{"formula": "orthorhombic Ti2VMo5N4", "sg": "Pmm2", "case": "neutral missing Ti atom (site 1 of 2), 24-atom cell, chemical potentials of the pure elements", "xc": "PET-MAD-S 1.6 (machine-learned potential)", "formation energy E_f [eV]": 3.85}
{"formula": "orthorhombic Ni6In2SnSb", "sg": "Pmm2", "case": "neutral missing Ni atom (next to 2 In, 6 Ni, 2 Sb and 1 Sn), 30-atom cell, chemical potentials of the pure elements", "xc": "PBEsol", "formation energy E_f [eV]": -0.37}
{"formula": "tetragonal SrMg2Rh2", "sg": "P4/mbm", "case": "neutral missing Sr atom, 30-atom cell, chemical potentials of the pure elements", "xc": "SOGGA", "remark": "doubtful: it includes the strain energy of another functional's geometry", "formation energy E_f [eV]": 1.43}
{"formula": "tetragonal Sr14CaMg", "sg": "P4/mmm", "case": "neutral missing Sr atom (site 4 of 5), 32-atom cell, chemical potentials of the pure elements", "xc": "PET-OMat-S (machine-learned potential)", "formation energy E_f [eV]": 0.88}
{"formula": "tetragonal TaP (tantalum monophosphide)", "sg": "I41md", "case": "neutral P self-interstitial, phosphorus-rich, 36 atoms/cell", "xc": "rev-vdW-DF2", "remark": "doubtful: it includes the strain energy of another functional's geometry", "formation energy E_f [eV]": 4.31}
{"formula": "orthorhombic In6AlSb7", "sg": "Imm2", "case": "neutral missing In atom (site 2 of 3), 28-atom cell, chemical potentials of the pure elements", "xc": "PBEsol", "remark": "doubtful", "formation energy E_f [eV]": 2.22}
{"formula": "cubic LiCu3TiTe4", "sg": "P-43m", "case": "neutral missing Cu atom, 36-atom cell, chemical potentials of the pure elements", "xc": "LDA", "remark": "doubtful: it includes the strain energy of another functional's geometry", "formation energy E_f [eV]": 0.56}
{"formula": "LuB2C", "sg": "Pbam", "case": "neutral C-on-B antisite (next to 2 B and 1 C), 32-atom cell, from the pure elements", "xc": "PET-OMat-S (machine-learned potential)", "formation energy E_f [eV]": 1.21}
{"formula": "rhombohedral Zn7S4Te3", "sg": "R3m", "case": "neutral Cu interstitial defect, 42-atom cell, chemical potentials of the pure elements", "xc": "r2SCAN+rVV10", "formation energy E_f [eV]": 2.48}
{"formula": "orthorhombic ordered Mg0.5Cd0.5S", "sg": "Pmc21", "case": "neutral Cd self-interstitial, 32-atom cell, chemical potentials of the pure elements", "xc": "PET-OMAD-S (machine-learned potential)", "formation energy E_f [eV]": 2.43}
{"formula": "orthorhombic SrScAgSeTe2", "sg": "Cmcm", "case": "neutral Ag on the Se site, 36-atom cell, chemical potentials of the pure elements", "xc": "BLYP", "formation energy E_f [eV]": 2.78}
{"formula": "monoclinic Cd2Sn2As3Sb", "sg": "C2", "case": "neutral missing Sn atom, 32-atom cell, chemical potentials of the pure elements", "xc": "r2SCAN", "formation energy E_f [eV]": 1.30}
{"formula": "cubic ordered Hf0.5Zr0.5V2", "sg": "F-43m", "case": "neutral missing vanadium atom, 24-atom cell, chemical potentials of the pure elements", "xc": "AM05", "remark": "doubtful: it includes the strain energy of another functional's geometry", "formation energy E_f [eV]": 2.24}
{"formula": "orthorhombic BaSi6", "sg": "Cmcm", "case": "neutral Si self-interstitial, silicon-rich, 28 atoms/cell", "xc": "PBEsol", "remark": "doubtful: it relaxed to a cell whose proportions differ from the given one's by over 8%", "formation energy E_f [eV]": 2.09}
{"formula": "orthorhombic Ta4NbMo3", "sg": "Pmmm", "case": "neutral O interstitial defect, 32-atom cell, chemical potentials of the pure elements", "xc": "TM", "remark": "doubtful: it includes the strain energy of another functional's geometry", "formation energy E_f [eV]": -2.62}
{"formula": "monoclinic CdHg2S3", "sg": "Cm", "case": "neutral missing Hg atom, 30-atom cell, chemical potentials of the pure elements", "xc": "BEEF-vdW", "remark": "doubtful: it includes the strain energy of another functional's geometry", "formation energy E_f [eV]": 1.60}
{"formula": "orthorhombic NaO (disodium peroxide)", "sg": "Cmce", "case": "neutral F interstitial defect, oxygen-rich, 32 atoms/cell", "xc": "r2SCAN", "formation energy E_f [eV]": -2.62}
{"formula": "tetragonal HfPt9Zn2", "sg": "P4/mmm", "case": "neutral Hf on the Zn site, 24-atom cell, chemical potentials of the pure elements", "xc": "PET-MAD-S 1.6 (machine-learned potential)", "formation energy E_f [eV]": -3.05}
{"formula": "monoclinic V6C5", "sg": "C2/m", "case": "neutral missing C atom (site 2 of 3), vanadium-rich, 33 atoms/cell", "xc": "PET-OMAD-S (machine-learned potential)", "formation energy E_f [eV]": -0.02}
{"formula": "monoclinic WV3SeTe7", "sg": "Cm", "case": "neutral missing Te atom (site 5 of 7), 36-atom cell, chemical potentials of the pure elements", "xc": "r2SCAN", "remark": "doubtful: it includes the strain energy of another functional's geometry", "formation energy E_f [eV]": 0.28}
{"formula": "trigonal Ba3AlSn2O9", "sg": "P-3m1", "case": "neutral H interstitial defect, 30-atom cell, chemical potentials of the pure elements", "xc": "PET-OMat-S (machine-learned potential)", "formation energy E_f [eV]": -1.60}
{"formula": "monoclinic Fe3PtPd3Ni5", "sg": "Pm", "case": "neutral Fe on the Pd site (next to 4 Fe, 3 Ni, 3 Pd and 2 Pt), 24-atom cell, chemical potentials of the pure elements", "xc": "r2SCAN", "formation energy E_f [eV]": 0.09}
{"formula": "rhombohedral Ca3ZrTa3N8", "sg": "R-3m", "case": "neutral missing Ca atom, 30-atom cell, chemical potentials of the pure elements", "xc": "r2SCAN", "formation energy E_f [eV]": 2.66}
{"formula": "monoclinic WAs2 (tungsten diarsenide)", "sg": "C2/m", "case": "neutral As on the W site, arsenic-rich, 36 atoms/cell", "xc": "PBEsol", "formation energy E_f [eV]": 1.97}
{"formula": "La14YAl", "sg": "P4/mmm", "case": "neutral La vacancy (site 2 of 5), 32-atom cell, from the pure elements", "xc": "r2SCAN+rVV10", "remark": "doubtful: it includes the strain energy of another functional's geometry", "formation energy E_f [eV]": 1.75}
{"formula": "tetragonal HfNi4Al3", "sg": "P4/mmm", "case": "neutral missing Hf atom, 32-atom cell, chemical potentials of the pure elements", "xc": "r2SCAN+SOC", "formation energy E_f [eV]": 2.94}
{"formula": "monoclinic Nb5Mo7Pt2Al2", "sg": "Pm", "case": "neutral Mo on the Al site (next to 7 Mo and 5 Nb), 32-atom cell, chemical potentials of the pure elements", "xc": "PBEsol", "formation energy E_f [eV]": 0.89}
{"formula": "tetragonal IrCu8", "sg": "I4/mmm", "case": "neutral Ir on the Cu site (next to 11 Cu and 1 Ir), iridium-rich, 27 atoms/cell", "xc": "MACE-MPA-0 (machine-learned potential)", "formation energy E_f [eV]": 0.51}
{"formula": "NaMgCuF6", "sg": "P312", "case": "neutral F vacancy, 27-atom cell, from the pure elements", "xc": "HSE06", "remark": "doubtful: it includes the strain energy of another functional's geometry", "formation energy E_f [eV]": 1.78}
{"formula": "rhombohedral Y8PSe4S3", "sg": "R-3m", "case": "neutral C interstitial defect, 32-atom cell, chemical potentials of the pure elements", "xc": "r2SCAN", "formation energy E_f [eV]": 2.27}
{"formula": "tetragonal Sc2Rh5AlB2", "sg": "P4/mbm", "case": "neutral missing Rh atom (4-fold site), 40-atom cell, chemical potentials of the pure elements", "xc": "HSE06", "remark": "doubtful: it includes the strain energy of another functional's geometry", "formation energy E_f [eV]": 3.40}
{"formula": "monoclinic TiPt3Si3Ge", "sg": "Pm", "case": "neutral Ge on the Si site (next to 5 Pt, 2 Si and 1 Ti), 32-atom cell, chemical potentials of the pure elements", "xc": "PET-OMat-S (machine-learned potential)", "formation energy E_f [eV]": 0.42}